Calculated properties

formula & system & theory & remark & change in specific resistance relative to the clean grain boundary [fΩ m²] & Sharvin-corrected specific resistance [fΩ m²] & average electron reflection coefficient [%] & area-normalized Landauer conductance [×10¹⁵ S/m²] \\
\hline
Ag impurity at the fcc Rh Σ9 (221)[1$\bar{1}$0] symmetric tilt GB & replacing Rh, 1.15 solute atoms per nm² & PBEsol + Landauer transport & the same calculation in r2SCAN missed its lab check on pure metals' clean boundaries; may not be converged & 0.023 & 0.431 & 49.1 & 1.141 \\